DFT results

Cu (Fm-3m), (100) cleavage with La replacing Cu atoms at the fracture plane, La areal density 3.92 nm⁻², i.e. 1 per 4 in-plane primitive cells, uncharged cell, interlayer spacing 1.79 Å at the cut by PBEsol on rescaled r2SCAN geometries (remark: the same calculation in r2SCAN missed its lab check) => change in the relaxed work of separation per La atom (its segregation energy from the crystal to the new surface, negative if it embrittles) -3.21 eV, relative change in the relaxed work of separation (from the pure crystal's) -55.6 %